At the SCAN level, the point defect P_C in lithium carbide (LiC) (Immm) (on 1 of 16 sublattice sites) shows a total spin magnetic moment of the cell of 0.985 μ_B and a largest on-site spin moment of 0.135 μ_B.

At the DFT (LDA) level, the point defect Te_B in GaBAs2 (P-4m2) (on 1 of 8 sublattice sites) (remark: doubtful: the moment doesn't fit the electron count, so bands are partly filled on this k-mesh) shows a total spin magnetic moment of the cell of 0.512 μ_B and a largest on-site spin moment of 0.165 μ_B.

According to rSCAN, the point defect Bi_Sn in ordered Sn0.5Ge0.25Si0.25O2 (Cmmm) (on 1 of 4 sublattice sites) (remark: doubtful) has a total spin magnetic moment of the cell of 0.262 μ_B and a largest on-site spin moment of 0.049 μ_B.

At the PBE+D3(BJ) level, the point defect Bi_Ge (site 1 of 2) in ordered Ge0.75Si0.25O2 (Cmmm) (on 1 of 6 sublattice sites) (remark: doubtful) shows a total spin magnetic moment of the cell of 0.250 μ_B and a largest on-site spin moment of 0.036 μ_B.

According to DFT-PBE, the point defect N_O (site 3 of 6) in magnesium zinc oxide (MgZn2O3) (Cm) (on 1 of 18 sublattice sites) has a total spin magnetic moment of the cell of 0.999 μ_B and a largest on-site spin moment of 0.413 μ_B.

At the DFT (r2SCAN) level, a neutral H interstitial in BaTiSi3O9 (P-6c2) (28-atom cell) shows a total spin magnetic moment of the cell of 1 μ_B and a largest on-site spin moment of 0.673 μ_B.

At the PBE+D3(BJ) level, the point defect Sb_Te (site 1 of 4) in ordered CdSe0.2Te0.8 (R3m) (doped with 25% antimony) (remark: doubtful) shows a total spin magnetic moment of the cell of 0.129 μ_B and a largest on-site spin moment of 0.039 μ_B.

According to rSCAN, C substituting for N (next to 1 Ge and 3 Si) in GeSi2N4 (Imma) (6.25% C) has a total spin magnetic moment of the cell of 1 μ_B and a largest on-site spin moment of 0.297 μ_B.